Task: estimate the r²SCAN+rVV10 shifted to the HSE06 gap result for Y2Ag3ScTe6 [C2/m].
Answer: index of refraction at 589 nm along a principal axis tilted 34° from a 3.70, principal refractive index at 589 nm (axis inclined 46° to c) 4.16 and refractive index along the b axis at 589 nm 4.28

Q: What does r²SCAN shifted to the HSE06 gap give for SrMg2(AsO4)2 [P-1]?
A: The principal refractive index at 589 nm (11° from b) is 1.70, the principal refractive index at 589 nm (axis inclined 30° to c) is 1.71 and the index of refraction at 589 nm along a principal axis tilted 18° from a is 1.72.

Task: estimate the r²SCAN+rVV10 shifted to the HSE06 gap result for Cd4Te2SeS [I-42m].
Answer: no(589 nm) 2.74 and index of refraction along c at a wavelength of 589 nm 2.80

Task: estimate the r²SCAN shifted to the HSE06 gap result for NaLiZn3O4 [Cm].
Answer: principal refractive index at 589 nm (axis inclined 4° to c) 1.89, refractive index along the b axis at 589 nm 1.89 and index of refraction at 589 nm approximately perpendicular to the bc-plane 1.92